Simulation summary

Crystal & Symmetry & Case & Method & Remark & Result \\
\hline
MnInSn & Pmmm & - & HSE06 & - & formation enthalpy 0.08 eV per atom \\
Al$_4$SnSiS$_2$ & I-4 & - & PBEsol & - & volume 23.0 A^3/atom \\
Ba2Rh & P63mc & - & HSE12 & - & bulk modulus K 11 GPa \\
ZrGe2N4 & R3m & - & PBEsol & - & effective mass of electrons 0.15 m0 \\
ZrSn$_2$S$_2$Se$_4$ & P3m1 & - & r²SCAN+D3(BJ) & without LO-TO splitting & highest phonon wavenumber at q = 0 (without LO–TO splitting) 324 cm-1 \\
YScZr & I4mm & - & r²SCAN & - & volume 26.7 A^3/atom \\
ZrCu$_4$Al & F-43m & - & LDA & - & formation enthalpy -0.21 eV per atom \\
α-ZnP2 & P43212 & +1% biaxial strain in the (001) plane & r²SCAN & - & (001) out-of-plane strain -0.723 % \\
AgY$_2$ScC & P4/mmm & on the lattice of MgY2ScC & r²SCAN & - & mean nearest-neighbour (NN) spacing 2.593 Å; average Ag-site bond length (12 nearest neighbors) 3.448 Å \\
Sn3Ge5 & Cm & +1% biaxial strain in the (001) plane & HSE06 & - & volume 27.7 A^3/atom \\
RuAuO$_3$ & Pmmm & - & PBEsol & without LO-TO splitting & highest phonon wavenumber at q = 0 (without LO–TO splitting) 843 cm-1 \\
Ca$_3$PN$_3$ & P4/mmm & - & HSE06 & - & elastic modulus C$_{33}$ 181.0 GPa; elastic modulus C$_{44}$ 65.37 GPa; Poisson's ratio (Hill) 0.192; isotropic aggregate V$_P$ 7.188 km s⁻¹; v$_t$ (polycrystal) 4.437 km s⁻¹; Debye temperature from elastic constants 584.9 K \\
In$_4$AsBi$_3$ & P-43m & on the lattice of Ga4AsBi3 & r²SCAN & without LO-TO splitting & highest phonon wavenumber at q = 0 (without LO–TO splitting) 249 cm-1 \\
RuAl$_5$ & Pmmm & - & r²SCAN & - & density 4.395 g cm⁻³; mean nearest-neighbour (NN) spacing 2.617 Å; unit-cell edge length a 2.981 Å; unit-cell parameter b 3.684 Å; c 8.119 Å; average Ru-site bond length (12 nearest neighbors) 2.724 Å \\
GaAl$_3$Sb$_3$As & Pmm2 & -0.75% biaxial strain in the (100) plane & HSE06 & - & theoretical minimum direct energy gap 1.254 eV; E$_{strained}$ − E$_{unstrained}$ 1.247 meV/atom; average in-plane stress (tensile positive) -0.970 GPa \\
TlCdInI$_3$Br$_3$ & P1 & - & r²SCAN & - & effective mass of electrons 0.78 m0 \\
Li$_2$CuAs & P6$_3$/mmc & - & LDA & - & formation enthalpy -0.54 eV per atom \\
TiTaNbAl & F-43m & - & r²SCAN & - & density 8.478 g cm⁻³; mean nearest-neighbour (NN) spacing 2.810 Å; unit-cell edge length a 6.489 Å; average Nb-site bond length (8 nearest neighbors) 2.810 Å \\
Al3PAs2 & Imm2 & -3% biaxial strain in the (001) plane & PET-OMat-S (machine-learned potential) & - & average lattice thermal conductivity at room temperature 45.30 W/m-K; average lattice thermal conductivity of the isotopically pure crystal at room temperature 45.30 W/m-K \\
CoNi3Cu2 & P3m1 & - & PBEsol+DMFT & - & theoretical energy gap 0.00 eV \\
PdPbF6 & R-3 & +2% biaxial strain in the (0001) plane & PET-MAD-S 1.6+D3(BJ) (machine-learned potential) & - & volume 15.3 A^3/atom \\
LaBiO$_4$ & C2/c & - & HSE06 & - & theoretical energy gap 2.45 eV \\
Pt$_2$S$_3$Te & P3m1 & +3% biaxial strain in the (0001) plane & r²SCAN+D3(BJ) & - & volume 19.8 A^3/atom \\
Ga$_2$GeSe & I-42d & - & HSEsol+SOC & - & volume 23.2 A^3/atom \\